DFT results

Compound  Symmetry  System  Theory  Remark  Highest-frequency Γ mode without LO–TO splitting [1/cm]
TaN  P-62m  -  PET-MAD-S 1.6 (machine-learned potential)  without LO-TO splitting  718
CdK₂Cl₂Br₂  No. 139  -  HSE06  without LO-TO splitting  236
ScRbTe₂  No. 164  -  PBEsol  without LO-TO splitting  242
ZrTeSe₂S₂  No. 2  -  r2SCAN+D3(BJ)  without LO-TO splitting  299
PtV  No. 11  on the lattice of VNi  PBEsol  without LO-TO splitting  380
ZnAgCu₂  No. 123  -  HSE06  without LO-TO splitting  193
Cd2HgBe2Te5  R3m  -  r2SCAN  without LO-TO splitting  468
VK₃Se₄  No. 217  -  PET-OMat-S (machine-learned potential)  without LO-TO splitting  351
WBa₂O₅  No. 62  +1.2% uniaxial strain along [100]  PBEsol  without LO-TO splitting  827
Be₂MgAs₂  No. 164  -  r2SCAN  without LO-TO splitting  488
TaScO₄  No. 12  -  r2SCAN  without LO-TO splitting  875
Ba2FeO3  Immm  -  r2SCAN  doubtful; without LO-TO splitting  429